Simulation summary

Calculations on Hf(NH3)I* → HfI* + NH3* on Hf/N-terminated HfN(100) with RPBE//rev-vdW-DF2 (remark: the saddle is mainly another motion than the bond's breaking) yield an activation barrier from the adsorbed reactant of 0.60 eV.
With PBEsol, we obtain for the band of the O-H stretch of weakly hydrogen-bonded OH bonded to Si (the lower in wavenumber of 2 such; 2 modes per cell) at the reacting site before the step O-SiMe3* + Sn(NMe2)4 → O-Sn(NMe2)3* + SiMe3(NMe2) (earlier: SiMe3(NMe2) binds at O-H and loses NMe2 as HNMe2) on OH-terminated α-cristobalite SiO2(101) with 4.9 single Si-OH groups per nm² (1.6 nm² supercell) a mean length of the stretching bonds of 0.984 Å.
With r²SCAN on PBEsol geometries, we obtain for a random distribution of Cl on the Si sublattice of NiSi (space group Pnma) (Si-site fraction 12%, overall site fraction 6.2/100) a rough share of the projected density of states at the Fermi level (on Ni) of 80 %, a rough share of the projected density of states at the Fermi level (on Si) of 15 % and a rough share of the projected density of states at the Fermi level (on Cl) of 4 %.
With r2SCAN, we obtain for the Ru interstitial in ordered Mg0.125Zn0.875Se (space group F-43m) (ordered alloy) a distance from the Ru atom to its nearest neighbour, Se (charge +2) of 2.69 Å, a distance from the Ru atom to its nearest neighbour, Zn (charge +1) of 2.62 Å and a distance from the Ru atom to its nearest neighbour, Zn (charge 0) of 2.56 Å.
With DD-PBE0 on HSE06 geometries, we obtain for N on O's site next to Si on Y's site in cubic Y2O3 (space group Ia-3) (charge -1, spin 1/2, on the Y site with 6 O at a mean 2.28 Å, about C1 symmetry, nucleus: Y with 6 O at 2.22 to 2.78 Å, 3.89 Å from the atom with the most spin) (remark: this charge is never the stable one) a net spin on the atom (in its Voronoi cell) of 0.218 electrons.
Calculations on an O atom (bonded to 2 In and 2 Zn; 3.27 Å from the defect) at an O vacancy (charge +2; the missing O was bonded to 1 In and 3 Zn; nearest metals Zn at 2.0 Å, Zn at 2.1 Å, Zn at 2.5 Å, In at 2.8 Å and In at 2.9 Å) in indium zinc oxide (amorphous, 1 In per 2 Zn) with HSE06 on r²SCAN geometries (remark: such values missed their lab check; a learned potential made the glass; includes a lasting rearrangement of the glass) yield a quadrupole coupling C_Q of ¹⁷O of -2.00 MHz.
Calculations on an O atom (bonded to 2 In and 2 Zn; 2.92 Å from the defect) at interstitial H (charge +1; as a hydroxyl; nearest metals Zn at 2.5 Å, Zn at 2.6 Å, Zn at 2.6 Å, In at 2.6 Å and In at 2.8 Å) in indium zinc oxide (amorphous, 1 In per 1 Zn) with HSE06 on r²SCAN geometries (remark: such values missed their lab check; a learned potential made the glass) yield a quadrupole coupling C_Q of ¹⁷O of -2.14 MHz.
Calculations on Ba on Hf's site next to a vacancy of O in monoclinic HfO2 (space group P21/c) (charge -3, spin 1/2, on the O site with 3 Hf at a mean 2.08 Å, about C1 symmetry, nucleus: O with 4 Hf at 2.13 to 2.23 Å, 5.32 Å from the atom with the most spin) with PBEsol on HSE06 geometries yield an isotropic ¹⁷O hyperfine coupling a of -10.3 MHz, an axial ¹⁷O hyperfine coupling b (A∥ = a + 2b) of -0.77 MHz, a quadrupole coupling eQVzz/h of ¹⁷O of -1.04 MHz and a net spin on the atom (in its Voronoi cell) of 0.007 electrons.
Calculations on a Ga vacancy near the interface of pseudomorphic Al0.5Ga0.5N on GaN(0001) (1.0 Å into the GaN from interface 1, the Ga face, (0001), of GaN against Al0.5Ga0.5N, at a site bonded to 4 N) with HSE06 (remark: one site in one model; the defect moves or rebonds away from this site; this method missed its lab check) yield an isotropic N-14 hyperfine coupling of the atom with the most spin (charge state +2) of 68.9 MHz.
Calculations on a single Co atom adsorbed on the Pt(111) surface at 1/4 ML C coverage with PBEsol (remark: not checked against measurements; the added element's arrangement is assumed) yield a hopping diffusion barrier in the easiest direction of 0.852 eV.
With ωB97M-V//ωB97X-D3(BJ), we obtain for gaseous AsMe2(tBu) (name: (tert-butyl)dimethylarsine) a change in the cation's energy on relaxing from the neutral's geometry of -0.58 eV.
Calculations on the K interstitial in tetragonal TiPbO3 with HSE06 (remark: a lower state may be missing; the host's gap is unsure; this method missed its lab check) yield a transition level above valence band (+1/0) of 2.75 eV and a transition level below conduction band (+1/0) of 0.37 eV.
Calculations on gaseous BH2(AsH3) (name: (arsine)dihydridoboron) with B2GP-PLYP-D3(BJ)//ωB97X-D3(BJ) (remark: not checked against measurements; the neutral has a lower form; this method's vertical and adiabatic electronic energies are in an impossible order, so at least one is poor) yield an adiabatic electron affinity (the anion is rearranged) of 3.42 eV.
Calculations on In-site-doped In2O3 (Ia-3) with [P]/([P] + [In]) = 3.12% (9.5×10²⁰ cm⁻³) (periodic array of neutral dopants, site beside 6 O, at the undoped r2SCAN lattice, a competing form, moved to the site beside 6 O, site symmetry -3) with r2SCAN (remark: not checked against measurements) yield an energy relative to the preferred form with site symmetry 2 of 0.89 eV, a mean nearest-neighbor distance of P of 1.782 Å and a displacement of P from the lattice site of 0.00 Å.
With PBEsol on rescaled r²SCAN geometries, we obtain for Ar bound to the Ti vacancy in TiSi2 (space group Cmcm) (Ar with 10 Si and 2 Ti neighbors, including vacancy formation, chemical potentials from gaseous Ar and pure Ti) (remark: not checked against measurements) a solution energy (without zero-point energy) of 8.90 eV and a solution energy (with zero-point energy from r2SCAN) of 8.96 eV.
With r²SCAN + T-matrix, we obtain for the N interstitial in 3C-SiC (q = +1, 2 unpaired spins) (remark: not checked against measurements; the defect's scattering is probably a little low; a charged defect's resonance can depend on the cell's size; leaves out scattering by the defect's spin or reorientation) a lowest resonant phonon-scattering frequency (sharp or broad, from the scattering phase shifts) of 6.8 THz.